Computed values

formula & symmetry & system & theory & result \\
\hline
In$_2$VO$_4$(AsO$_4$) & Amm2, No. 38 & - & HSE06 hybrid DFT & calculated minimum direct band gap 4.32 eV \\
Ca$_3$MgSe$_4$ & Pm$\bar{3}$m, No. 221 & compare: mixture & DFT-LDA & LDA equilibrium volume 23.29 Å3/atom; LDA formation energy -1.871 eV atom⁻¹ \\
Hf$_6$Zr$_3$N & Cmc2$_1$, No. 36 & - & r2SCAN meta-GGA & net magnetic moment μ 0.00 μB/atom \\
Al$_2$O$_3$ (011) surface & P$\bar{1}$, No. 2 & - & r2SCAN meta-GGA & ionization potential (IP) 7.27 eV \\